DFT results

* ordered CuGa₀.₅Al₀.₅O₂ [Pnnm, orthorhombic]: PBE formation energy -1.7 eV per atom
* orthorhombic MgSiN2 [Pna21]: PET-OMat-S (machine-learned potential) volume 11 Å³ per atom